Calculated properties

[rev-vdW-DF2] surface-bound P atom on a slab of RuAl(110) with Al and Ru in the top layer, 1.3 P atoms/nm², most stable site (remark: this method missed its lab check on pure metals): P chemisorption energy (gas ref. PH₃ − 3/2 H₂, exothermic negative) = -2.13 eV